| Compound | Space group | System | Method | Mean outward relaxation of the nearest neighbours around the defect [angstrom] | Largest host-atom relaxation distance [angstrom] |
|---|---|---|---|---|---|
| ScTi2VO6 | R3 | neutral Sc vacancy, 40-atom cell | r²SCAN | 0.122 | 0.155 |
| Cs2InCl5 | I4mm | neutral Cl vacancy (1-fold site), 32-atom cell | r²SCAN | -0.498 | 0.498 |
| MgZrCu4 | F-43m | neutral Mg-on-Zr antisite, 24-atom cell | r²SCAN | -0.004 | 0.078 |
| Sc2InN3 | C2/c | neutral Sc vacancy (site 1 of 2), 36-atom cell | r²SCAN | 0.147 | 0.158 |
| monoclinic PSSc₄Se₂ | P2/m | neutral selenium-on-phosphorus antisite defect, 32 atoms/cell | r²SCAN | 0.119 | 0.132 |
| K5AgO2Cl2 | Cmmm | neutral K vacancy (13-fold site), 30-atom cell | r²SCAN | 0.105 | 0.452 |
| TaMo2 | P4/mmm | neutral Mo vacancy (next to 8 Mo), 24-atom cell | r²SCAN | -0.018 | 0.030 |
| monoclinic GeLa₄P₂Se | P2/m | neutral lanthanum vacancy defect (next to 2 Ge, 3 P and 1 Se), 32 atoms/cell | r²SCAN | 0.088 | 0.168 |